Computed values

Compound & Symmetry & Method & Remark & Enthalpy of mixing ΔH$_{mix}$ from the P-62m end members ZrPtZn and HfPtZn [meV atom⁻¹] \\
\hline
Hf$_{2}$ZrPt$_{3}$Zn$_{3}$ & Amm2, #38 & rSCAN & doubtful: it includes the strain energy of another functional's geometry & -0.059 \\